| Formula | Symmetry | Theory | Remark | Bulk ballistic conductance per area at 300 K (along [001]) [×10¹⁵ S/m²] |
|---|---|---|---|---|
| orthorhombic zirconium disilicide (ZrSi2) | #63 | RPBE on rescaled r2SCAN geometries | not checked against measurements | 0.381 |